Simulation summary

[MACE-MPA-0 (machine-learned potential)] PrMnTiSn2 (#119): bulk modulus K = 68 GPa
[r²SCAN] Ca4SnTe5 (#139), at 1.5 GPa: calculated energy band gap = 0.83 eV
[HSE06] ordered In0.5Ga0.5Se (#84): mean atomic volume = 38.8 A^3/atom
[HSE06] LuSF (P4/nmm): elastic constant C33 = 190.9 GPa, elastic constant C44 = 55.71 GPa, Poisson's ratio ν_H in the Hill approximation = 0.278, polycrystalline P-wave velocity = 4.955 km/s, isotropic aggregate V_S = 2.749 km/s, Θ_D (elastic) = 366.0 K